1. BaUTaO6 (P-31c): r2SCAN+U conduction-band effective mass parallel to the ab plane 7.6 m₀
2. brownmillerite dicalcium ferrite: r2SCAN+U electron mass parallel to the a-axis 5.5 m₀, electron effective mass along [010] 45 m₀
3. PuSrNa2Br8 (P2/m): r2SCAN+rVV10 mn* at 20° to the bc-plane normal 6.7 m₀, electron effective mass at 20° from the c axis 36 m₀
4. UY2Rb2Te6 (C2/m): r2SCAN+rVV10 electron mass parallel to the a-axis 3.1 m₀, electron effective mass along [010] 3.8 m₀
5. Lu2PbBr2 (R-3m): r2SCAN+rVV10 conduction-band effective mass parallel to the ab plane 0.24 m₀, conduction-band effective mass along c 2.8 m₀
6. VFrI3 (P6_3/mmc): r2SCAN+U+rVV10 conduction-band effective mass parallel to the ab plane 3.6 m₀, conduction-band effective mass along c 3.1 m₀
7. VYTlCl6 (P-31c): r2SCAN+U+rVV10 conduction-band effective mass parallel to the ab plane 3.0 m₀, conduction-band effective mass along c 2.9 m₀
8. Li2TlI2Br (P-4m2): r2SCAN+rVV10 conduction-band effective mass parallel to the ab plane 0.43 m₀, conduction-band effective mass along c 0.80 m₀
9. MgMn3O13P3 (P2_1/m): r2SCAN+U electron effective mass along [010] 0.42 m₀
10. CaYInCl6 (P-31c): r2SCAN+rVV10 conduction-band effective mass parallel to the ab plane 2.0 m₀, conduction-band effective mass along c 1.2 m₀
11. VCuCs2S4 (Fddd): r2SCAN+rVV10 electron mass parallel to the a-axis 1.8 m₀, conduction-band effective mass along c 4.2 m₀, electron effective mass along [010] 4.9 m₀
12. MoK2I2Cl4 (C2/m): r2SCAN+U+rVV10 electron effective mass along [010] 1.5 m₀, conduction-band effective mass along c 3.6 m₀
13. C4H7BrINS2 (Cc): r2SCAN+rVV10 electron effective mass at 18° from the c axis 5.5 m₀, electron effective mass along [010] 8.2 m₀, mn* at 18° to the bc-plane normal 15 m₀
14. C15H14N4O4 (P-1): r2SCAN+rVV10 effective electron mass at 12° to the a direction 3.7 m₀, conduction-band effective mass 14° off the ac-plane normal 20 m₀
15. PdSr2TeO6 (C2/m): r²SCAN electron effective mass along [010] 1.3 m₀, conduction-band effective mass along c 3.3 m₀
16. AcAg2O4 (C2/c): r²SCAN electron effective mass along [010] 1.6 m₀, electron effective mass at 19° from the c axis 2.5 m₀, mn* at 19° to the bc-plane normal 9.3 m₀
17. AgKB2Cl8 (R-3): r²SCAN conduction-band effective mass parallel to the ab plane 1.0 m₀, conduction-band effective mass along c 1.2 m₀
18. Ca3RhO6 (R-3): r²SCAN conduction-band effective mass parallel to the ab plane 5.7 m₀, conduction-band effective mass along c 6.9 m₀
19. Pu2MgRb2Se6 (C2/m): r2SCAN+rVV10 electron effective mass along [010] 8.8 m₀, electron mass parallel to the a-axis 11 m₀
20. SrBaF4 (R-3m): r²SCAN conduction-band effective mass parallel to the ab plane 0.52 m₀, conduction-band effective mass along c 0.53 m₀
21. ZnCoRbH6 (P312): r²SCAN conduction-band effective mass parallel to the ab plane 1.4 m₀, conduction-band effective mass along c 2.6 m₀
22. BiLa3O4Br4 (Pmm2): r2SCAN+rVV10 conduction-band effective mass along c 0.80 m₀, electron mass parallel to the a-axis 1.4 m₀, electron effective mass along [010] 1.9 m₀
23. MnMg2BiO6 (Cmcm): r2SCAN+U conduction-band effective mass along c 4.9 m₀, electron mass parallel to the a-axis 31 m₀, electron effective mass along [010] 47 m₀
24. NiOsF6 (R-3): r2SCAN+U conduction-band effective mass parallel to the ab plane 12 m₀